First-principles data

According to ωB97M-V/SMD//B3LYP-D4, the third intermediate in the aqueous cleavage of the Ti-N bond of TiF3-NHTi(OH)3 (a cluster model of the oxidised surface of a nitride of Ti) by HO2⁻ (keeping its O-O bond) (3 further explicit waters, etchant at 1 mol/L, a path on which the metal first binds the new group; at this point: with the bond whole and a new group other than water on the metal) has a Ti-N Wiberg bond order (bond to the leaving group) of 0.43, an intrinsic atomic orbital charge on the central Ti of 1.52 e and an intrinsic atomic orbital charge on the leaving N of -0.94 e.